| Crystal | Symmetry | Functional | Result |
|---|---|---|---|
| Rb3NaIrO4 | C2/c | r2SCAN | mean spins with what they induce (Ir) 3 μB |
| BrGdS | P2₁/c | r2SCAN+rVV10 | mean spins with what they induce (Gd) 7 μB |
| wolframite-type manganese molybdate | - | r2SCAN+U | mean spins with what they induce (Mn) 5 μB |
| Ho3Co2Zn4 | C2/m | r2SCAN | mean spins with what they induce (Co) 0.91 μB |
| Cr₂F₆OV₂ | Fd3̄m | r2SCAN+U | mean spins with what they induce (Cr) 4 μB; mean spins with what they induce (V) 3 μB |
| CrFeLi₄O₆ | P1 | r2SCAN+U | mean spins with what they induce (Fe) 4 μB; mean spins with what they induce (Cr) 2 μB |
| 2H-cuprous ferrite | - | r2SCAN+U | mean spins with what they induce (Fe) 5 μB |
| quadruple perovskite CaCu3Fe4O12 | Im-3 | r2SCAN | mean spins with what they induce (Fe) 4.32 μB |
| CrF₆Fr₂Li | P3̄m1 | r2SCAN+U | mean spins with what they induce (Cr) 3 μB |
| double perovskite Ba₂CoMoO₆ | - | r2SCAN+U | mean spins with what they induce (Co) 3 μB |
| potassium hexabromoosmate (K₂OsBr₆) | I4/mmm | r2SCAN+rVV10 | mean spins with what they induce (Os) 2 μB |
| Ag2CoGaF7 | Imma | r2SCAN+U | mean spins with what they induce (Co) 3 μB |
| cobalt pyroarsenate (Co₂As₂O₇) | Cm | r2SCAN+U | mean spins with what they induce (Co) 3 μB |
| LaSr₄Zn₅ | P4/mmm | r2SCAN | mean spins with what they induce (La) 0.27 μB |
| Cl₆LiNaW | P3̄1c | r2SCAN+U | mean spins with what they induce (W) 2 μB |
| monoclinic Ba₂CoO₇Si₂ | - | r2SCAN+U | mean spins with what they induce (Co) 3 μB |